Simulation summary

DFT-LDA predicts that In2Ir2O7 in Fd-3m has a calculated band gap of 0.00 eV.